Calculated properties

We ran r²SCAN ΔSCF on r²SCAN+rVV10 geometries on an O atom (bonded to C) of intact adsorbed CO on aminated monoclinic HfO2(001) (bridging NH2: 3.8 nm⁻², bridging OH: 3.8 nm⁻²) (θ = 0.95 nm⁻²) (remark: not checked against measurements; the surface is metastable, as it has a lower form; less sure, as electrons probably drifted into a level that the hole pulls down) and found that its O 1s core-level shift (CLS) from the line of O bound to C in gas-phase CO is -2.92 eV and its final-state term of ΔBE(O 1s) vs. gas-phase CO (reference O bonded to C) is -3.17 eV. We ran HSE06 ΔSCF on r²SCAN+rVV10 geometries on a surface O atom (bonded to H and 2 La, and to Zr of the adsorbate; donating an H bond to O; 0.1 Å below the adsorbate-free surface's top heavy atom) beside the adsorbed product of the step O-H* + O-Zr(C5H5)(NMe2)2* → (O)2Zr(C5H5)(NMe2)* + HNMe2 (earlier: ZrCp(NMe2)3 binds at O-H and loses NMe2 as HNMe2) on hydroxylated h-La2O3(0001) with 10.0 OH nm⁻² (θ = 0.83 nm⁻²) (remark: its lab check passed, but had no case like this; one of several forms of this termination; the surface is metastable, as it has a lower form; the substrate's O line converged slowly; the product may have lower forms; a little less sure, as it converged slowly) and found that its binding energy offset of the oxygen 1s photoemission peak from the substrate's own peak is 2.62 eV.